We ran HSE06 on the orthorhombic TlO₄Cl (001) surface (film 3.7 angstroms in thickness) and found that its specific surface energy is 0.1 J m⁻². When the tetragonal Pd₄NiIn₅ (110) surface (P4/mmm) (film 9.1 angstroms in thickness) is calculated with PBEsol, the specific surface energy is 1.0 J m⁻². We ran SevenNet-l3i5 (machine-learned potential) on the tetragonal Mg₄HfAg₅ (101) surface (P4/mmm) (film 12.5 angstroms in thickness) and found that its specific surface energy is 0.9 J m⁻². When the hexagonal MnCoGe (101̄0) surface (P6̄2m) (film 21.0 angstroms in thickness) is calculated with PBEsol, the specific surface energy is 2.2 J m⁻². When the hexagonal MgHf₄InN₂ (112̄0) surface (P6̄m2) (film 6.4 angstroms in thickness) is calculated with HSE06 (remark: doubtful: it includes the strain energy of another functional's geometry), the specific surface energy is 1.8 J m⁻². We ran r2SCAN+rVV10 on the (010) surface of OsTe2 (Pnnm) (6.4 Å film) (remark: doubtful: it includes the strain energy of another functional's geometry) and found that its specific surface energy is 1.3 J m⁻². We ran HISS on the (100) surface of LaRuFeP2 (I-4m2) (9.8 Å film) (remark: doubtful: it includes the strain energy of another functional's geometry) and found that its specific surface energy is 1.9 J m⁻². We ran r2SCAN+rVV10 on the tetragonal BaY₂O₂ (100) surface (I4/mmm) (film 7.9 angstroms in thickness) and found that its specific surface energy is 0.9 J m⁻². When the (001) surface of Na4UO5 (I4/m) (6.9 Å film) is calculated with PBEsol, the specific surface energy is 0.6 J m⁻². When the tetragonal ScFeC₂ (100) surface (P4/nmm) (film 6.6 angstroms in thickness) is calculated with r²SCAN, the specific surface energy is 2.0 J m⁻². When the rhombohedral GaGeSb (112̄0) surface (R3̄m) (film 8.4 angstroms in thickness) is calculated with SevenNet-l3i5 (machine-learned potential), the specific surface energy is 0.5 J m⁻². When the (100) surface of Nb3N (Pnma) (8.2 Å film) is calculated with PET-OMat-S (machine-learned potential), the specific surface energy is 2.1 J m⁻². We ran PET-OMat-S (machine-learned potential) on the rhombohedral YNi₂CuGa₄ (112̄0) surface (R3̄m) (film 4.1 angstroms in thickness) and found that its specific surface energy is 1.1 J m⁻². We ran r²SCAN on the rhombohedral Sn₃P₄ (112̄0) surface (R3̄m) (film 10.2 angstroms in thickness) and found that its specific surface energy is 0.5 J m⁻². We ran PET-OMat-S (machine-learned potential) on the (010) surface of TaNiGe (Pnma) (7.5 Å film) and found that its specific surface energy is 2.2 J m⁻². We ran r2SCAN+D4 on the (010) surface of Cd2Hg3STe4 (Cm) (9.0 Å film) (remark: doubtful: it includes the strain energy of another functional's geometry) and found that its specific surface energy is 0.3 J m⁻². When the trigonal Pd₂CuAl₃ (112̄0) surface (P3̄m1) (film 6.4 angstroms in thickness) is calculated with r²SCAN, the specific surface energy is 1.3 J m⁻². We ran LDA on the triclinic TiNb₂Mo₆ (010) surface (P1̄) (film 13.3 angstroms in thickness) (remark: doubtful: it includes the strain energy of another functional's geometry) and found that its specific surface energy is 3.1 J m⁻². When the monoclinic H₂V₂O₅ (100) surface (C2/m) (film 6.0 angstroms in thickness) is calculated with MACE-MPA-0 (machine-learned potential), the specific surface energy is 0.5 J m⁻². We ran LDA on the (110) facet of tetragonal vanadium nitride (VN) (I4₁md) (film 6.6 angstroms in thickness) (remark: doubtful: it includes the strain energy of another functional's geometry) and found that its specific surface energy is 3.8 J m⁻². When the tetragonal BeCu₂I₄ (101) surface (I4̄2m) (film 5.3 angstroms in thickness) is calculated with SG4 (remark: doubtful: it includes the strain energy of another functional's geometry), the specific surface energy is 0.1 J m⁻². When the tetragonal BaCoAuP (100) surface (P4/nmm) (film 5.7 angstroms in thickness) is calculated with PBEsol, the specific surface energy is 1.0 J m⁻². We ran PBEsol on the (11-20) surface of Al4PAsSb2 (P3m1) (10.3 Å film) and found that its specific surface energy is 0.5 J m⁻². We ran PBEsol on the (001) surface of Ni4Au2Sn7 (C2/m) (8.2 Å film) and found that its specific surface energy is 1.1 J m⁻².